NaLiHfCl6 in P-31c, No. 163 / r²SCAN+rVV10 / principal component of the electric field gradient at the chlorine site: 6.33 ×10²¹ V/m² / electric field gradient asymmetry η at the chlorine nucleus: 0.54 / Cl quadrupolar coupling magnitude: 12.5 MHz / frequency of the uppermost Cl NQR line: 6.55 MHz
La8CoNiRu2 in P2/m, No. 10, Mössbauer signal from 99Ru nuclei / DFT-r2SCAN / ruthenium isomer shift referenced to metallic ruthenium: 0.40 mm/s / electric quadrupole interaction parameter eQV_zz for ruthenium: 0.24 mm/s / principal component of the electric field gradient at the ruthenium site: 3.11 ×10²¹ V/m² / electric field gradient asymmetry η at the ruthenium nucleus: 0.14
Na2YPaTe4 in P2/m, No. 10 / r²SCAN+rVV10 / Y 4d PDOS at EF (states/eV/Y atom): 0.38 / Pa 6d PDOS at EF (states/eV/Pa atom): 0.32 / Pa 5f PDOS at EF (states/eV/Pa atom): 1.05 / Te 5s PDOS at EF (states/eV/Te atom): 0.002 / Te 5p PDOS at EF (states/eV/Te atom): 0.041
MgTiIr2 in Fm-3m, No. 225 / DFT-r2SCAN / cell volume per atom: 14.6 Å3/atom
Na3PmEr2S6 in C2/m, No. 12 / DFT-r2SCAN / minimum Er–S interatomic distance: 2.73 Å / minimum Pm–S interatomic distance: 2.81 Å / minimum Na–S interatomic distance: 2.87 Å
CeZn in Pm-3m, No. 221 / DFT-r2SCAN / average Bader volume per Ce atom: 24.4 Å^3 / average Bader volume per Zn atom: 25.3 Å^3
Ac3Al2TiO9 in C2/m, No. 12 / r²SCAN+U / minimum Al–O interatomic distance: 1.90 Å / minimum Ti–O interatomic distance: 2.02 Å / minimum Ac–O interatomic distance: 2.74 Å
Zr3CoNiPdAl3 in P-6 / DFT-r2SCAN / per-atom electron population of the occupied Pd(4d) states: 9.2 / occupied Pd 4d band centre relative to EF: -3.90 eV / per-atom electron population of the occupied Al(3p) states: 2.4 / occupied Al 3p band centre relative to EF: -2.83 eV
CaLaPt in P4/mmm, No. 123 / DFT-r2SCAN / mean Bader effective charge QB of Ca: 1.11 e / mean Bader effective charge QB of La: 1.21 e / mean Bader effective charge QB of Pt: -2.32 e
La3CuAg2In3 in P-62m, No. 189 / DFT-r2SCAN / Cu quadrupolar coupling magnitude: 5.28 MHz / frequency of the uppermost Cu NQR line: 2.64 MHz / principal component of the electric field gradient at the silver site: 8.95 ×10²¹ V/m² / electric field gradient asymmetry η at the silver nucleus: 0.00 / principal component of the electric field gradient at the indium site: 6.68 ×10²¹ V/m² / electric field gradient asymmetry η at the indium nucleus: 0.26
NaPbB5O9 in P2_1/c, No. 14 / r²SCAN shifted to the HSE06 gap / RI (long-wavelength limit): 1.70 / optical permittivity ε_opt: 2.88 / index of refraction at 589 nm: 1.72 / long-wavelength refractive-index anisotropy: 0.042 / 589 nm birefringence: 0.043 / Vd: 49
Ca4PdZn in P4/mmm, No. 123 / DFT-r2SCAN / Zn quadrupolar coupling magnitude: 2.10 MHz / frequency of the uppermost Zn NQR line: 0.630 MHz
V5WMo6 in Immm / DFT-r2SCAN / per-atom electron population of the occupied V(3d) states: 3.9 / occupied V 3d band centre relative to EF: -1.65 eV / per-atom electron population of the occupied W(5d) states: 4.9 / occupied W 5d band centre relative to EF: -2.74 eV / per-atom electron population of the occupied Mo(4d) states: 5.3 / occupied Mo 4d band centre relative to EF: -2.27 eV
Ag3ZrBr8 in R-3m / r²SCAN+rVV10 / per-atom electron population of the occupied Ag(4d) states: 9.8 / occupied Ag 4d band centre relative to EF: -2.65 eV / per-atom electron population of the occupied Zr(4d) states: 2.5 / per-atom electron population of the occupied Br(4p) states: 5.4 / occupied Br 4p band centre relative to EF: -2.53 eV
Y3MgAl8 in R3m, No. 160 / DFT-r2SCAN / unscreened Drude plasma energy: 3.28 eV / smallest principal Drude plasma energy ħω_p: 2.87 eV / lowest plasmon energy: 14.40 eV / Q_LSP (−ε′/ε″) at 633 nm: 0.03 / opaque-surface solar absorptance α_sol: 37 % / visible light transmittance of a 10 nm film: 14 %
Ca2Ir2Ge in C2/c, No. 15 / DFT-r2SCAN / Re εr at 633 nm wavelength: 6.7 / imaginary relative permittivity (2nk) at 633 nm: 13
Li4CeY3Se8 in R-3m, No. 166 / DFT-r2SCAN / principal component of the electric field gradient at the yttrium site: 0.82 ×10²¹ V/m² / electric field gradient asymmetry η at the yttrium nucleus: 0.37
RbAuO in I4/mmm, No. 139 / DFT-HSE06 / calculated direct gap Eg^dir: 2.80 eV / calculated band-gap energy (incl. SOC): 2.65 eV / calculated SOC-corrected minimum direct gap: 2.70 eV
C8H20Br4N2Pb in P2_1/c, No. 14 / r²SCAN+rVV10 / elastic constant C44: 8.2 GPa / elastic constant C55: 6.3 GPa / elastic constant C66: 3.5 GPa / elastic constant C15: -2.5 GPa / elastic constant C25: -4.1 GPa / elastic constant C35: -1.9 GPa
ScAlO3 in R-3, No. 148 / DFT-r2SCAN / bulk modulus divided by modulus of rigidity: 2.04 / longitudinal acoustic velocity: 9.50 km/s / transverse sound velocity: 5.18 km/s / vm: 5.77 km/s / Debye temperature θD: 797 K / κ_min: 2.4 W m-1 K-1 [experiment: ScAlO3 (perovskite, Pnma): longitudinal speed of sound 10.08 km/s (isotropic aggregate), transverse speed of sound 5.72 km/s (isotropic aggregate value)]
Ba2In in I4/mmm, No. 139 / DFT-r2SCAN / plasma frequency ωp: 2.25 eV / rms electron group velocity at EF: 4.16 ×10⁵ m/s / ρλ: 44.6 ×10⁻¹⁶ Ω m² / lowest plasma frequency ωp: 1.75 eV / largest principal plasma frequency: 2.47 eV / best-axis ρλ: 35.7 ×10⁻¹⁶ Ω m²
SrAg2InGa in Imm2 / DFT-r2SCAN / plasma frequency ωp: 5.13 eV / rms electron group velocity at EF: 7.88 ×10⁵ m/s / ρλ: 16.0 ×10⁻¹⁶ Ω m² / lowest plasma frequency ωp: 4.79 eV / largest principal plasma frequency: 5.35 eV / best-axis ρλ: 15.2 ×10⁻¹⁶ Ω m²
Zr3Zn4Ga2 in C2/m, No. 12 / DFT-r2SCAN / elastic constant C11: 245 GPa / elastic constant C12: 66.4 GPa / elastic constant C13: 43.4 GPa / elastic constant C22: 241 GPa / elastic constant C23: 69.0 GPa / elastic constant C33: 239 GPa
Ba3ZnPu2O9 in P-3m1 / r²SCAN shifted to the HSE06 gap / refractive index at 589 nm (E ⊥ c): 2.19 / index of refraction along c at a wavelength of 589 nm: 2.23